First-principles data

Cu2O (Cmcm, No. 63), (100) surface, 5.5 Å film | vdW-DF3-opt2 | electron affinity (EA): 4.76 eV; vs measured: Cu2O (Pn-3m): electron affinity = 3.1 eV (approximate value)
In2Al3N5 (C2), (100) surface, 3.6 Å film | HISS | electron affinity (EA): 4.23 eV
KHSe3 (P-1, No. 2), (001) surface, 6.3 Å film | HSE06 hybrid DFT | electron affinity (EA): 3.31 eV
WSTe, neutral W vacancy (12-fold site) in a sheet, 36-atom cell | r2SCAN meta-GGA | electron affinity (EA): 4.66 eV
Cs2CdGeTe4 (I-42m), (100) surface, 18.0 Å film | HISS+SOC | electron affinity (EA): 3.84 eV
CdO, (10-10)-oriented film, about 13 Å thick | HSEsol | electron affinity (EA): 5.27 eV
RbGaSbH (P3m1, No. 156), (11-20) surface, 4.4 Å film | HISS | electron affinity (EA): 2.40 eV
In4GeS3 (Pmmn), (100) surface, 5.5 Å film | r2SCAN+SOC | electron affinity (EA): 3.99 eV
orthorhombic TlO4Cl (Pnma, No. 62), (001) surface, 3.7 Å film | DFT-LDA | electron affinity (EA): 3.22 eV
KGaSe2 (C2/c, No. 15), (001) surface, 16.1 Å film | HSE06 hybrid DFT | electron affinity (EA): 2.49 eV
RuInO4 (P2/c, No. 13), (010) surface, 11.4 Å film | r2SCAN meta-GGA (remark: not the ground state) | electron affinity (EA): 5.32 eV
Si4C3Ge (Pmc2_1, No. 26), (010) surface, 11.3 Å film | HSE12 | electron affinity (EA): 4.36 eV